{"compound": "trigonal Fe3AlSi2", "space_group": "P-3m1, No. 164", "method": "r2SCAN", "net magnetic moment [μB per atom]": 0.00}
{"compound": "tetragonal Zn2Fe7O12", "space_group": "I41/amd, No. 141", "method": "r2SCAN+U", "net magnetic moment [μB per atom]": 1.24}
{"compound": "monoclinic strontium dialuminate", "space_group": "C2/c, No. 15", "method": "HSE06", "net magnetic moment [μB per atom]": 0.00}
{"compound": "orthorhombic diarsenic tritelluride", "space_group": "Pnma, No. 62", "method": "HSE06+D3", "net magnetic moment [μB per atom]": 0.00}
{"compound": "orthorhombic Sr3Ni4Zn4", "space_group": "Immm, No. 71", "method": "r2SCAN", "net magnetic moment [μB per atom]": 0.00}
{"compound": "orthoferrite SmFeO3", "space_group": "Pnma", "expt.": "saturation moment per atom = 0.0082 μB (orthoferrite, in a saturating field, weak ferromagnetic moment of canted antiferromagnet)", "method": "r2SCAN+U", "remark": "4f moments left out", "net magnetic moment [μB per atom]": 0.00}
{"compound": "monoclinic PdSe2O5", "space_group": "C2/c, No. 15", "method": "HSE06+D3", "net magnetic moment [μB per atom]": 0.00}
{"compound": "Ca3Al2O6", "space_group": "P1", "method": "r2SCAN", "net magnetic moment [μB per atom]": 0.00}
{"compound": "Sm3InN", "space_group": "Pm-3m", "method": "r2SCAN", "remark": "4f moments left out", "net magnetic moment [μB per atom]": 0.00}
{"compound": "GeAs4Te7", "space_group": "P-3m1", "method": "r2SCAN+D4", "net magnetic moment [μB per atom]": 0.00}
{"compound": "CoPO4", "space_group": "Cc", "method": "r2SCAN+U", "net magnetic moment [μB per atom]": 0.00}
{"compound": "rhombohedral MgTaN2", "space_group": "R-3m, No. 166", "method": "r2SCAN", "net magnetic moment [μB per atom]": 0.00}
{"compound": "orthorhombic TaPt2", "space_group": "Immm, No. 71", "method": "r2SCAN", "net magnetic moment [μB per atom]": 0.00}
{"compound": "tetragonal CaNb4O6", "space_group": "P4/mmm, No. 123", "method": "r2SCAN", "net magnetic moment [μB per atom]": 0.00}
{"compound": "Ag3Ga3SiS8", "space_group": "P-4", "method": "HSE06", "net magnetic moment [μB per atom]": 0.00}
{"compound": "tetragonal Hf2IrN2", "space_group": "I4/mmm, No. 139", "method": "r2SCAN", "net magnetic moment [μB per atom]": 0.00}
{"compound": "tetragonal MnCo3Ga4", "space_group": "P4/mmm, No. 123", "method": "r2SCAN", "net magnetic moment [μB per atom]": 0.27}
{"compound": "cubic Cu4TiTe4", "space_group": "P-43m, No. 215", "method": "r2SCAN", "net magnetic moment [μB per atom]": 0.00}
{"compound": "Tl2PbO4", "space_group": "Pnma", "method": "r2SCAN", "net magnetic moment [μB per atom]": 0.00}
{"compound": "K2Cu2ThS4", "space_group": "C2/m", "method": "r2SCAN+rVV10", "net magnetic moment [μB per atom]": 0.00}
{"compound": "hexagonal SrPtCd4", "space_group": "P-6m2, No. 187", "method": "r2SCAN", "net magnetic moment [μB per atom]": 0.00}
{"compound": "monoclinic In3Te2S2", "space_group": "C2/m, No. 12", "method": "r2SCAN+rVV10", "net magnetic moment [μB per atom]": 0.00}
{"compound": "trigonal niobium hemicarbide", "space_group": "P-3m1, No. 164", "method": "rev-vdW-DF2", "net magnetic moment [μB per atom]": 0.00}
{"compound": "trigonal SrCrTeO6", "space_group": "P312, No. 149", "method": "r2SCAN", "net magnetic moment [μB per atom]": 0.00}
{"compound": "rhombohedral ordered In0.5Ga0.5O", "space_group": "R-3m, No. 166", "method": "r2SCANh", "net magnetic moment [μB per atom]": 0.00}
{"compound": "Cr4GaAlC2", "space_group": "P-6m2", "method": "r2SCAN", "net magnetic moment [μB per atom]": 0.00}
{"compound": "tetragonal lithium calcium orthosilicate", "space_group": "I-42m, No. 121", "method": "r2SCAN", "net magnetic moment [μB per atom]": 0.00}
{"compound": "orthorhombic holmium orthoaluminate", "method": "r2SCAN+rVV10", "remark": "4f moments left out", "net magnetic moment [μB per atom]": 0.00}
{"compound": "orthorhombic Cs2Al2As2O7", "space_group": "Imm2, No. 44", "method": "r2SCAN+rVV10", "net magnetic moment [μB per atom]": 0.00}
{"compound": "Mg4Ir7As6", "space_group": "Im-3m", "method": "r2SCAN", "net magnetic moment [μB per atom]": 0.00}
{"compound": "rhombohedral Th2C", "space_group": "R-3m, No. 166", "method": "vdW-DF-cx", "net magnetic moment [μB per atom]": 0.00}
{"compound": "RaSc2F8", "space_group": "C2/m", "method": "r2SCAN", "net magnetic moment [μB per atom]": 0.00}